First-principles data

When conduction electrons in MgSb2Te4 (R-3m, no. 166) is calculated with HSE06 + spin-orbit coupling, the highest power factor over relaxation time (900 K) is 99 ×10¹⁰ W/(m K² s).

We ran HSE06 + spin-orbit coupling on conduction electrons in calciotantite (CaTa4O11) and found that its highest power factor over relaxation time (300 K) is 10 ×10¹⁰ W/(m K² s).

We ran HSE06 + spin-orbit coupling on hole carriers in Ba4SrSn5O15 (P4/mmm, no. 123) and found that its highest power factor over relaxation time (300 K) is 14 ×10¹⁰ W/(m K² s), its highest power factor over relaxation time (600 K) is 33 ×10¹⁰ W/(m K² s) and its highest power factor over relaxation time (900 K) is 49 ×10¹⁰ W/(m K² s).

When hole carriers in RbCuO (I4/mmm, no. 139) is calculated with HSE06 + spin-orbit coupling (remark: The holes are so heavy that they may hop rather than move in bands, which the calculation assumes), the highest power factor over relaxation time (300 K) is 10 ×10¹⁰ W/(m K² s), the highest power factor over relaxation time (600 K) is 14 ×10¹⁰ W/(m K² s) and the highest power factor over relaxation time (900 K) is 15 ×10¹⁰ W/(m K² s).

When conduction electrons in 19H-SiC is calculated with r²SCAN + spin-orbit coupling, the highest power factor over relaxation time (300 K) is 6.3 ×10¹⁰ W/(m K² s) and the highest power factor over relaxation time (600 K) is 18 ×10¹⁰ W/(m K² s).

When hole carriers in Sr2InAlS5 (Cmc2_1, no. 36) is calculated with HSE06 + spin-orbit coupling, the highest power factor over relaxation time (600 K) is 24 ×10¹⁰ W/(m K² s) and the highest power factor over relaxation time (900 K) is 31 ×10¹⁰ W/(m K² s).

We ran HSE06 + spin-orbit coupling on electrons in Sr3SbBO3 (P63/mmc) and found that its highest power factor over relaxation time (300 K) is 14 ×10¹⁰ W/(m K² s), its highest power factor over relaxation time (600 K) is 37 ×10¹⁰ W/(m K² s) and its highest power factor over relaxation time (900 K) is 54 ×10¹⁰ W/(m K² s).

We ran r²SCAN + spin-orbit coupling on holes in Mg4ZnSe5 (R3m) and found that its highest power factor over relaxation time (600 K) is 9.4 ×10¹⁰ W/(m K² s).

We ran r²SCAN + spin-orbit coupling on conduction electrons in Ba2YInTe5 (Cmc2_1, no. 36) (remark: The undoped crystal's own electrons and holes change the coefficient by 10 μV/K or more up to 10¹⁸ per cm³ at 900 K, and the second set's often at heavier doping and lower temperature too. Those values hang on the gap, and on giving electrons and holes the same relaxation time. r2SCAN usually makes a gap too narrow. HSE06 gives these bands a gap of 1.14 eV) and found that its highest power factor over relaxation time (with a coefficient of at least 100 microvolt per K, 300 K) is 3.8 ×10¹⁰ W/(m K² s).

We ran HSE06 + spin-orbit coupling on conduction electrons in CuBe2GaS4 (I-42m, no. 121) and found that its highest power factor over relaxation time (300 K) is 12 ×10¹⁰ W/(m K² s), its highest power factor over relaxation time (600 K) is 35 ×10¹⁰ W/(m K² s) and its highest power factor over relaxation time (900 K) is 64 ×10¹⁰ W/(m K² s).

When hole carriers in SnPO3F (P2_1/c, no. 14) is calculated with r²SCAN + spin-orbit coupling, the highest power factor over relaxation time (with a coefficient of at least 100 microvolt per K, 300 K) is 6.8 ×10¹⁰ W/(m K² s).

When conduction electrons in SrCuSbTe3 (P2_1/m, no. 11) is calculated with r²SCAN + spin-orbit coupling (remark: The undoped crystal's own electrons and holes change the coefficient by 10 μV/K or more up to 10¹⁸ per cm³ at 600 K and up to 10¹⁹ at 900 K, and the second set's often at heavier doping and lower temperature too. Those values hang on the gap, and on giving electrons and holes the same relaxation time. r2SCAN usually makes a gap too narrow. HSE06 gives these bands a gap of 0.89 eV), the highest power factor over relaxation time (900 K) is 18 ×10¹⁰ W/(m K² s).

We ran HSE06 hybrid DFT on hole carriers in Y2WO6 (P2_12_12_1, no. 19) (remark: The holes are so heavy that they may hop rather than move in bands, which the calculation assumes) and found that its highest power factor over relaxation time (300 K) is 5.0 ×10¹⁰ W/(m K² s), its highest power factor over relaxation time (600 K) is 8.8 ×10¹⁰ W/(m K² s) and its highest power factor over relaxation time (900 K) is 10 ×10¹⁰ W/(m K² s).

When holes in CsPbBr3 (P4/mbm) is calculated with HSE06 + spin-orbit coupling, the highest power factor over relaxation time (with a coefficient of at least 100 microvolt per K, 600 K) is 4.8 ×10¹⁰ W/(m K² s).

We ran HSE06 + spin-orbit coupling on conduction electrons in Sr2SnS3F2 (Pnma, no. 62) and found that its highest power factor over relaxation time (300 K) is 3.2 ×10¹⁰ W/(m K² s), its highest power factor over relaxation time (600 K) is 8.3 ×10¹⁰ W/(m K² s) and its highest power factor over relaxation time (900 K) is 13 ×10¹⁰ W/(m K² s).

We ran HSE06 + spin-orbit coupling on electrons in CaO2 (I4/mmm) and found that its highest power factor over relaxation time (300 K) is 15 ×10¹⁰ W/(m K² s), its highest power factor over relaxation time (600 K) is 55 ×10¹⁰ W/(m K² s) and its highest power factor over relaxation time (900 K) is 110 ×10¹⁰ W/(m K² s).